Task: estimate the HSE06 result for hexagonal Ag₃CuIn₃ (P6₃/mmc, hexagonal) (remark: doubtful).
Answer: mean density of states in a window of roughly ±0.4 eV centred on EF 0.281 states/eV per atom

Q: What does PBEsol give for a (100) slab of YAuCuSi₂ (about 10 Å thick, with Ag for the outermost Au)?
A: The mean density of states in a window of roughly ±0.2 eV centred on EF is 0.380 states/eV per atom.

Task: estimate the HISS result for the orthorhombic In₅P₂AsSb₂ (100) surface (Imm2, orthorhombic) (4.4 Å film).
Answer: ionization potential 5.71 eV

Task: estimate the r2SCAN result for a Ge dopant on a C site (next to 3 Nb and 3 V) in trigonal TaNb₄VC₃ (P3m1, trigonal) (1 in 12).
Answer: unit-cell edge length a 3.136 angstrom, c 14.76 angstrom and relative variation of the volume per atom 3.129 %

Q: What does r2SCAN give for the (001) surface of NaCuZrTe3 (Pnma) (10.8 Å film)?
A: The ionization potential is 4.75 eV.

Q: What does PET-MAD-S 1.6 (machine-learned potential) give for orthorhombic SrIrSi₂Ge (Fmm2, orthorhombic)?
A: The energy of mixing ΔE_mix (reference states: SrIrGe₃ and SrIrSi₃, both in space group I4mm) is -13.05 meV per atom.

Task: estimate the vdW-DF result for monoclinic AuAg₅ (Pm, monoclinic).
Answer: calculated VBM–CBM gap 0.00 eV

Task: estimate the r2SCAN result for a Te dopant on a Cu site in stannite Cu₂HgGeS₄ (I-42m, tetragonal) (1 in 10) (remark: doubtful: the cells may differ in a second way, such as a distortion that only some of them made, so their differences needn't come from the stated change).
Answer: average distance from the dopant site to its 4 nearest neighbors 2.717 angstrom

Q: What does LDA give for a neutral Zr vacancy defect in monoclinic Li₂MnZrSe₄ (P2/m, monoclinic) (32-atom cell) (remark: not the ground state)?
A: The mean density of states in a window of roughly ±0.4 eV centred on EF is 0.288 states/eV per atom, the spin polarization P close to the Fermi level is 79.79 %, the total spin magnetic moment of the cell is 16.01 Bohr magnetons and the largest on-site spin moment is 3.919 Bohr magnetons.

Task: estimate the PBEsol result for a La dopant on an Y site (10-fold site) in monoclinic Y₂NiGe₆ (Pm, monoclinic) (1 in 8).
Answer: ΔE_sub 0.20 eV

Q: What does PBEsol give for the C14 Laves phase Mg₂Eu (10-10) surface (16.2 Å film)?
A: The mean nearest-neighbour distance is 3.227 angstrom, the separation of the film's two opposite outermost atomic planes is 14.42 angstrom and the shortest interatomic distance d_min is 3.044 angstrom.

Task: estimate the HISS result for a (110) film of La4Sc (about 8 Å thick ({100} on the underlying cubic axes), with Y for the outermost La).
Answer: mean density of states in a window of roughly ±0.2 eV centred on EF 1.516 states/eV per atom

Task: estimate the HSE06+D3 result for a sheet of SbAsTe3 (Pnma) (3 layers).
Answer: calculated VBM–CBM gap 0.93 eV

Q: What does EAM (force field) give for the (110) surface of Mg2CuAl (P4mm) (6.4 Å film)?
A: The γ_surf is 0.69 J/m².

Q: What does r2SCAN+rVV10 give for tetragonal Fe₆Pt₂PdNi (P4mm, tetragonal)?
A: The mean density of states in a window of roughly ±0.4 eV centred on EF is 0.644 states/eV per atom, the spin polarization P close to the Fermi level is -59.27 % and the largest on-site spin moment is 3.284 Bohr magnetons.

Task: estimate the BEEF-vdW result for tetragonal GeP (I4mm, tetragonal).
Answer: mean density of states in a window of roughly ±0.2 eV centred on EF 0.208 states/eV per atom and ⟨vF⟩ 14.47 10⁵ m/s